{"compound": "C11b MoSi2 with Ru substituted on Si sites at the (114)[1-10] symmetric tilt grain boundary", "system": "area per solute atom of 0.81 nm²", "method": "RPBE", "remark": "not checked against measurements", "lowest segregation energy, referenced to a substitutional site in bulk MoSi2 (negative values favour segregation) [eV]": -3.69}
{"compound": "substitutional Mn on Mo sites at the MoSi2(110)/TiN(111) interface (tetragonal MoSi2, Ti-terminated TiN)", "system": "areal solute density 1/0.71 nm⁻², commensurate 4:9 surface cells, θ = 0.1°, ε(TiN) = 0.9%, 0.6%", "method": "r2SCAN", "remark": "not checked against measurements; an idealized interface, with no sites tried inside the TiN", "lowest segregation energy, referenced to a substitutional site in bulk MoSi2 (negative values favour segregation) [eV]": -0.74}